First-principles data

[DFT (r2SCAN)] δ′-LiAl3, (110)-oriented surface, outermost layer a half layer of LiAl, subsurface 2 Al: work function = 3.9 eV
[DFT (r2SCAN)] Dy2MgGe2 (P4/mbm, No. 127), (001)-oriented surface, outermost layer 2 Dy, subsurface MgGe2: work function = 3.5 eV
[DFT (r2SCAN)] La2Pd4P3 (I-4m2), (114) surface, ending in Pd over P: work function = 3.8 eV
[DFT (r2SCAN)] Fe6Si (R-3m, No. 166), (0001)-oriented surface, outermost layer Si, subsurface Fe: work function = 4.8 eV